First-principles data

According to MACE-MPA-0 (machine-learned potential), the V_{In} (q = 0) defect (site 4 of 6) in ordered In0.75Ga0.125Al0.125N (space group Cm) (supercell size: 32 atoms, reference: pure elements) has a formation energy of 4.91 eV.

At the DFT-r2SCAN level, a neutral Al vacancy (site 2 of 2) in Al2AsSb (space group Pmc21) (64-atom cell, from the pure elements) shows a formation energy of 3.37 eV.

According to DFT-HSE06, the F_{i} (q = 0) defect in silver mercury selenide (Ag2HgSe2) (space group C2/m) (supercell size: 35 atoms, reference: pure elements) (remark: doubtful: it includes the strain energy of another functional's geometry) has a formation energy of -1.03 eV.

According to DFT-r2SCAN, the V_{Ba} (q = 0) defect in Ba-Zn-In compound BaZnIn (space group C2/m) (supercell size: 24 atoms, reference: pure elements) has a formation energy of 2.13 eV.

According to DFT-PBEsol, the V_{Zn} (q = 0) defect (site 2 of 4) in MgZn2S2Se (space group P3m1) (supercell size: 48 atoms, reference: pure elements) has a formation energy of 3.89 eV.

At the DFT-HSE06 level, a neutral Cr-on-Sc antisite in ScZnCrO4 (space group Imma) (28-atom cell, from the pure elements) (remark: doubtful: it includes the strain energy of another functional's geometry) shows a formation energy of 3.10 eV.

At the DFT-HSE06 level, a neutral Zn-on-Ag antisite in AgZn5 (space group P-62m) (36-atom cell, Zn-rich) (remark: doubtful: it includes the strain energy of another functional's geometry) shows a formation energy of 0.11 eV.

At the r2SCAN-L level, the V_{S} (q = 0) defect (site 5 of 5) in ordered PtS1.25Te0.75 (space group Pm) (supercell size: 24 atoms, reference: pure elements) (remark: doubtful: it includes the strain energy of another functional's geometry) shows a formation energy of 1.64 eV.

At the PET-OMat-S (machine-learned potential) level, the V_{Ce} (q = 0) defect in cerium aluminum germanide (CeAl2Ge2) (space group P-3m1) (supercell size: 30 atoms, reference: pure elements) shows a formation energy of 2.54 eV.

At the DFT-HSE06 level, a neutral Au vacancy (site 1 of 2) in Ba6IrPtAu2 (space group R3) (30-atom cell, from the pure elements) (remark: doubtful: it includes the strain energy of another functional's geometry) shows a formation energy of 0.92 eV.

At the r2SCAN+rVV10 level, the Ru_{Ti} (q = 0) defect (site 1 of 3) in titanium ruthenium aluminum carbide (Ti6RuAlC4) (space group P-6m2) (supercell size: 48 atoms, reference: pure elements) shows a formation energy of 1.28 eV.

At the DFT-HSE06 level, a neutral Sr-on-La antisite (site 1 of 2) in Sr3La3Si4 (space group C2) (30-atom cell, from the pure elements) (remark: doubtful: it includes the strain energy of another functional's geometry) shows a formation energy of 0.99 eV.

According to PET-MAD-S 1.6 (machine-learned potential), the H_{i} (q = 0) defect in Ru-Cu-Al compound RuCu4Al5 (space group Cm) (supercell size: 30 atoms, reference: pure elements) (remark: doubtful: the cell isn't fully relaxed) has a formation energy of 0.45 eV.

At the PET-OMat-S (machine-learned potential) level, the H_{i} (q = 0) defect in thorium antimonide (Th3Sb4) (space group I-43d) (antimony-rich, 28 atoms/cell) shows a formation energy of 0.43 eV.

According to DFT-r2SCAN, a neutral Fe-on-Mn antisite in MnFe4Co3 (space group R-3m) (32-atom cell, from the pure elements) has a formation energy of -0.31 eV.

According to SevenNet-0+D3(BJ) (machine-learned potential), the Zr_{Ti} (q = 0) defect in zirconium titanium sulfide (Zr2TiS6) (space group P-3m1) (supercell size: 36 atoms, reference: pure elements) has a formation energy of -0.73 eV.